| Compound | Symmetry | Case | Functional | Remark | Result | measured |
|---|---|---|---|---|---|---|
| BeAgVO4 | I-4 | - | PBEsol | - | lowest optical phonon at the zone centre (negative if imaginary) 68.30 cm⁻¹; mean electronic relative permittivity 4.639; mean lattice thermal conductivity at 300 K 3.082 W/(m K); lattice thermal conductivity across the c axis at 300 K 3.362 W/(m K); lattice thermal conductivity along the c axis at 300 K 2.522 W/(m K); mean lattice thermal conductivity at 300 K with a single isotope of each element 3.086 W/(m K) | - |
| SnPt2S2Se4 | C2 | - | HSE06+D3(BJ) | - | lowest optical phonon at the zone centre (negative if imaginary) 71.77 cm⁻¹ | - |
| In3GaAl2N6 | P3m1 | +2.4% biaxial strain in the (0001) plane | r2SCAN | - | lowest optical phonon at the zone centre (negative if imaginary) 57.83 cm⁻¹ | - |
| Sr2CuAgP2 | P-6m2 | - | PET-OMat-S (machine-learned potential) | - | lowest optical phonon at the zone centre (negative if imaginary) 79.55 cm⁻¹ | - |
| BiSb3S2Te4 | R3m | - | PET-OMat-S+D3(BJ) (machine-learned potential) | - | lowest optical phonon at the zone centre (negative if imaginary) 17.05 cm⁻¹ | - |
| Cu3CdZn2S6 | P3m1 | - | r2SCAN | - | lowest optical phonon at the zone centre (negative if imaginary) 30.52 cm⁻¹ | - |
| Ca2Pt2CoNiP4 | C222 | - | PET-OMat-S (machine-learned potential) | - | lowest optical phonon at the zone centre (negative if imaginary) 62.75 cm⁻¹ | - |
| Mg2CoSn | P6_3/mmc | - | PBEsol | - | lowest optical phonon at the zone centre (negative if imaginary) 82.38 cm⁻¹ | - |
| TiSi3C4 | P-4m2 | - | r2SCAN | - | lowest optical phonon at the zone centre (negative if imaginary) 188.6 cm⁻¹; mean electronic relative permittivity 8.864; long-wavelength refractive index (mean over directions) 2.977 | - |
| Sr2AgAuO4 | C2/m | - | r2SCAN | - | lowest optical phonon at the zone centre (negative if imaginary) 58.15 cm⁻¹ | - |
| CaSnS2 | P4/mmm | - | PET-OMAD-S (machine-learned potential) | - | lowest optical phonon at the zone centre (negative if imaginary) 51.63 cm⁻¹ | - |
| RbLaSeTe | R3m | - | r2SCAN | - | lowest optical phonon at the zone centre (negative if imaginary) 63.54 cm⁻¹; mean lattice thermal conductivity at 300 K 1.964 W/(m K); lattice thermal conductivity across the c axis at 300 K 2.349 W/(m K); lattice thermal conductivity along the c axis at 300 K 1.195 W/(m K); mean lattice thermal conductivity at 300 K with a single isotope of each element 1.985 W/(m K) | - |
| BaAg2SnS2Se2 | C2 | -1% biaxial strain in the (001) plane | PBEsol | - | lowest optical phonon at the zone centre (negative if imaginary) 34.65 cm⁻¹ | - |
| ordered CdS0.4Se0.6 | Imm2 | - | PBEsol | - | lowest optical phonon at the zone centre (negative if imaginary) 34.20 cm⁻¹ | - |
| GaAlN2 | P4/mmm | - | WC | - | lowest optical phonon at the zone centre (negative if imaginary) 233.0 cm⁻¹ | - |
| BaAu2SiTe3Se | Cm | on the lattice of BaAg2SiTe3Se | r2SCAN | - | lowest optical phonon at the zone centre (negative if imaginary) 11.11 cm⁻¹ | - |
| SrPtCuZn | R3m | +0.8% uniaxial strain along [1-100] | PET-OMat-S (machine-learned potential) | - | lowest optical phonon at the zone centre (negative if imaginary) 65.40 cm⁻¹ | - |
| CaAu2F8 | C2/m | - | r²SCAN+rVV10 | - | lowest optical phonon at the zone centre (negative if imaginary) -37.87 cm⁻¹ | - |
| LaRh2B2O | I4/mmm | +4.5% shear strain between [110] and [001] | PBEsol | - | lowest optical phonon at the zone centre (negative if imaginary) 114.0 cm⁻¹ | - |
| LiBaAs | P6_3/mmc | - | PBEsol | - | lowest optical phonon at the zone centre (negative if imaginary) 62.87 cm⁻¹ | - |
| BaPdAlIn | R3m | on the lattice of BaPdZnIn | r2SCAN | - | lowest optical phonon at the zone centre (negative if imaginary) 71.79 cm⁻¹ | - |
| Ag3H2F | I4/mmm | - | SevenNet-0 (machine-learned potential) | - | lowest optical phonon at the zone centre (negative if imaginary) -419.4 cm⁻¹ | - |
| B2AsN | P-4m2 | - | GFN1-xTB (tight binding) | - | lowest optical phonon at the zone centre (negative if imaginary) 310.6 cm⁻¹ | - |
| InGa2Sb3 | I-4m2 | at 2 GPa | PBEsol | - | lowest optical phonon at the zone centre (negative if imaginary) 35.97 cm⁻¹; mean lattice thermal conductivity at 300 K 10.74 W/(m K); lattice thermal conductivity across the c axis at 300 K 11.76 W/(m K); mean lattice thermal conductivity at 300 K with a single isotope of each element 10.84 W/(m K) | - |
| Ru2Si | Fm-3m | - | rev-vdW-DF2 | - | lowest optical phonon at the zone centre (negative if imaginary) 191.3 cm⁻¹ | - |
| Mn2FeSi | P4/mmm | - | PBEsol | - | lowest optical phonon at the zone centre (negative if imaginary) 139.4 cm⁻¹ | - |
| Bi2Te3 | R3m | - | rVV10 | - | lowest optical phonon at the zone centre (negative if imaginary) 31.43 cm⁻¹; mean lattice thermal conductivity at 300 K 1.366 W/(m K); lattice thermal conductivity across the c axis at 300 K 1.698 W/(m K); lattice thermal conductivity along the c axis at 300 K 0.703 W/(m K); mean lattice thermal conductivity at 300 K with a single isotope of each element 1.372 W/(m K) | Bi2Te3 (R-3m): thermal conductivity 3 W/(m K), thermal conductivity 1.45 W/(m K) (single crystal, in the basal plane), thermal conductivity 0.007 W/(cm K) (along c, 298 K) |
| Cu3C | P6_322 | - | r2SCAN | doubtful | lowest optical phonon at the zone centre (negative if imaginary) 76.95 cm⁻¹ | - |
| TaVCu6Zn4 | I4/mmm | +1.2% shear strain between [110] and [001] | r2SCAN | - | lowest optical phonon at the zone centre (negative if imaginary) 87.23 cm⁻¹ | - |
| Ta3Nb2Au | P4/mmm | - | SevenNet-l3i5 (machine-learned potential) | doubtful: it relaxed to a cell whose proportions differ from the given one's by over 8% | lowest optical phonon at the zone centre (negative if imaginary) 63.49 cm⁻¹ | - |
| Al2S3 | R-3 | - | PBEsol | - | lowest optical phonon at the zone centre (negative if imaginary) 161.9 cm⁻¹; lattice thermal conductivity along the c axis at 300 K 5.670 W/(m K) | - |
| MgCd2Se2Te | Imm2 | - | r2SCAN | - | lowest optical phonon at the zone centre (negative if imaginary) 43.50 cm⁻¹ | - |